{"formula": "Mg2Al2Se5", "sg": "P-3m1", "case": "shear strain of +4.5% between the [1-100] and [0001] directions", "xc": "rev-vdW-DF2", "mean electron effective mass [electron masses]": 0.17}
{"formula": "In2B3N5", "sg": "I-4m2", "xc": "LAK", "mean electron effective mass [electron masses]": 0.25}
{"formula": "Mg2Pb2P3As", "sg": "C2", "xc": "r2SCAN", "mean electron effective mass [electron masses]": 0.08}
{"formula": "SrHfGe2O6", "sg": "F-43m", "case": "in the unit cell of SrHfPb2O6", "xc": "r²SCAN+rVV10", "remark": "doubtful", "mean electron effective mass [electron masses]": 0.43}